Task: estimate the r2SCAN meta-GGA result for AgInSnS4 [Imma, #74].
Answer: formation energy -0.6 eV per atom

Q: What does r2SCAN meta-GGA give for ZrGe [Cmcm, #63] (spin-orbit: if heavy)?
A: The lowest principal value of ρe-ph at room temperature from r2SCAN with any correction for spin-orbit interaction is 23.00 μΩ cm, the r2SCAN electrical resistivity anisotropy ratio (max/min, including any SOC correction) is 1.20, the electrical resistivity due to phonon scattering at 77 K in the Ziman approximation, using r2SCAN with any correction for spin-orbit interaction is 3.62 μΩ cm, the phonon-limited TCR at room temperature (r2SCAN, including any SOC correction) is 0.368 % per K, the electron momentum relaxation time at room temperature (Drude model) is 16.7 fs and the Drude plasma frequency calculated with r2SCAN is 3.36 eV.

Q: What does r2SCAN meta-GGA give for Pt2Si3 [P63/mmc, #194]?
A: The net magnetic moment μ is 0.0 μB/atom.

Q: What does r2SCAN+rVV10 give for a (10-1) slab of SrCuSbOSe2 [P21/m, #11]?
A: The ionization potential (IP) is 4.4 eV.